DFT results

MgCd3Te4 (space group I-42m), neutral Cd vacancy (site 2 of 2), 32-atom cell, from the pure elements by AM05 (remark: doubtful: it includes the strain energy of another functional's geometry) => energy of formation 2.54 eV
SiAsS, neutral arsenic-site vacancy (V_As) in a sheet, 36-atom supercell, referenced to the pure elements by DFT (PBEsol) => energy of formation 1.64 eV
Hf2ZrW3C6 (space group C2/m, #12), neutral tungsten-site vacancy (V_W) (site 2 of 2), 24-atom supercell, referenced to the pure elements by r2SCAN+SOC (remark: doubtful: it includes the strain energy of another functional's geometry) => energy of formation 3.52 eV
CaTiNbIr2 (space group I-4m2, #119), neutral calcium-site vacancy (V_Ca), 25-atom supercell, referenced to the pure elements by DFT (PBEsol) => energy of formation 3.75 eV
CoNi4Cu3 (space group P2/m, #10), neutral copper-site vacancy (V_Cu) (next to 2 Co, 3 Cu and 7 Ni), 32-atom supercell, referenced to the pure elements by DFT (PBEsol) => energy of formation 1.56 eV
Mo2CoNi (space group I4/mmm, #139), neutral interstitial boron atom (B_i), 32-atom supercell, referenced to the pure elements by HSE06 hybrid DFT (remark: doubtful: it includes the strain energy of another functional's geometry) => energy of formation 0.18 eV
CsLiI2 (space group P4/nmm, #129), neutral lithium-site vacancy (V_Li), 64-atom supercell, referenced to the pure elements by r2SCAN meta-GGA => energy of formation 3.38 eV
Mg3Al13 (space group Amm2), neutral Al vacancy (site 7 of 7), 32-atom cell, Mg-rich by AM05 (remark: doubtful: it includes the strain energy of another functional's geometry) => energy of formation 1.09 eV
LaSc2O4 (space group Fd-3m, #227), neutral scandium-site vacancy (V_Sc), 56-atom supercell, referenced to the pure elements by SevenNet-0 (machine-learned potential) => energy of formation -0.30 eV
Ga4AsSb3 (space group P-4m2), neutral Sb-on-Ga antisite (next to 2 As and 2 Sb), 32-atom cell, from the pure elements by DFT-LDA (remark: doubtful: it includes the strain energy of another functional's geometry) => energy of formation 1.53 eV
IrZnIn2 (space group P63/mmc, #194), neutral indium-site vacancy (V_In), 32-atom supercell, referenced to the pure elements by r2SCAN meta-GGA => energy of formation -0.01 eV
BaSr2Zn (space group P4mm, #99), neutral antisite barium on the strontium sublattice (Ba_Sr) (12-fold site), 32-atom supercell, referenced to the pure elements by r2SCAN+SOC (remark: doubtful: it includes the strain energy of another functional's geometry) => energy of formation 0.07 eV
Ba6Ag5Ga (space group C2/m, #12), neutral barium-site vacancy (V_Ba) (14-fold site), 24-atom supercell, referenced to the pure elements by HSE06 hybrid DFT (remark: doubtful: it includes the strain energy of another functional's geometry) => energy of formation 0.79 eV
Hf3Ta2S3Se7 (space group P3m1, #156), neutral selenium-site vacancy (V_Se) (site 7 of 7), 45-atom supercell, referenced to the pure elements by MACE-MPA-0 (machine-learned potential) (remark: doubtful: it includes the strain energy of another functional's geometry) => energy of formation 2.69 eV
PdNi7GeSi7 (space group Pm, #6), neutral silicon-site vacancy (V_Si) (site 4 of 7), 32-atom supercell, referenced to the pure elements by PET-MAD-S 1.6 (machine-learned potential) => energy of formation 1.48 eV
Ca2Ir2GaSi (space group P4mm, #99), neutral interstitial oxygen atom (O_i), 24-atom supercell, referenced to the pure elements by DFT-LDA (remark: doubtful: it includes the strain energy of another functional's geometry) => energy of formation -5.26 eV
Zr2RuGa8 (space group P4/mmm, #123), neutral zirconium-site vacancy (V_Zr), 44-atom supercell, referenced to the pure elements by DFT (PBEsol) => energy of formation 2.17 eV
ZrRh3Ge2 (space group P63/mmc, #194), neutral antisite germanium on the rhodium sublattice (Ge_Rh) (11-fold site), 36-atom supercell, referenced to the pure elements by SevenNet-l3i5 (machine-learned potential) => energy of formation 0.89 eV
InGa7P8 (space group Amm2, #38), neutral phosphorus-site vacancy (V_P) (site 3 of 4), 32-atom supercell, referenced to the pure elements by DFT-LDA (remark: doubtful: it includes the strain energy of another functional's geometry) => energy of formation 3.54 eV
ScCo4Zn (space group F-43m, #216), neutral antisite cobalt on the zinc sublattice (Co_Zn), 24-atom supercell, referenced to the pure elements by HSE06 hybrid DFT (remark: doubtful: it includes the strain energy of another functional's geometry) => energy of formation 0.09 eV
Ti8C5O3 (space group R-3m, #166), neutral titanium-site vacancy (V_Ti) (next to 4 C and 2 O), 32-atom supercell, referenced to the pure elements by SevenNet-l3i5 (machine-learned potential) => energy of formation 3.92 eV
Zn2Si3O8 (space group C2/m), neutral O vacancy (next to 3 Si and 1 Zn), 39-atom cell, from the pure elements by r2SCAN meta-GGA => energy of formation 6.31 eV
Rb2ReFCl5 (space group I4mm, #107), neutral rubidium-site vacancy (V_Rb), 36-atom supercell, referenced to the pure elements by DFT (PBEsol) (remark: doubtful: the cell's symmetry or starting geometry may have kept it from a lower structure) => energy of formation 3.65 eV
Hg2Zn4S5Se (space group P3m1), neutral Hg vacancy (site 2 of 2), 36-atom cell, from the pure elements by r2SCAN meta-GGA => energy of formation 2.44 eV
KCuS (space group P63/mmc), neutral S vacancy, 24-atom cell, from the pure elements by r2SCAN+D3(BJ) => energy of formation 4.05 eV
Sn2Ge5Se3Te4 (space group P1, #1), neutral selenium-site vacancy (V_Se) (4-fold site), 28-atom supercell, referenced to the pure elements by mBEEF (remark: doubtful: it includes the strain energy of another functional's geometry) => energy of formation 1.64 eV
Pd14CuBi (space group Amm2), neutral Bi-on-Pd antisite (site 7 of 7), 32-atom cell, from the pure elements by HSE06 hybrid DFT (remark: doubtful: it includes the strain energy of another functional's geometry) => energy of formation -1.37 eV
TiPtS2Se2 (space group Pm, #6), neutral platinum-site vacancy (V_Pt), 24-atom supercell, referenced to the pure elements by MS0 (remark: doubtful: it includes the strain energy of another functional's geometry) => energy of formation 2.51 eV
Sr2ZnO3 (space group Immm, #71), neutral oxygen-site vacancy (V_O) (next to 2 Zn), 30-atom supercell, referenced to the pure elements by SevenNet-0 (machine-learned potential) => energy of formation 3.54 eV
TaTi2Sn2Se10 (space group P3m1, #156), neutral titanium-site vacancy (V_Ti) (site 1 of 2), 45-atom supercell, referenced to the pure elements by MACE-MPA-0 (machine-learned potential) (remark: doubtful: it includes the strain energy of another functional's geometry) => energy of formation 4.28 eV
Sr4SbBr5 (space group C2/m, #12), neutral bromine-site vacancy (V_Br) (site 3 of 3), 30-atom supercell, referenced to the pure elements by HSE06 hybrid DFT => energy of formation 4.25 eV
Ga5Al3AsSb7 (space group Pmm2, #25), neutral antisite gallium on the aluminum sublattice (Ga_Al) (site 3 of 3), 32-atom supercell, referenced to the pure elements by DFT (PBEsol) => energy of formation 0.15 eV